First-principles data

B3LYP-D4/C-PCM with no outer waters predicts that aqueous-phase [Au(OH)(H2O)3]2+ (square-planar geometry, singlet state) has an Au–OH bond length of 1.938 Å, a shortest Au–OH2 bond length of 2.018 Å and a longest Au–OH2 bond length of 2.077 Å.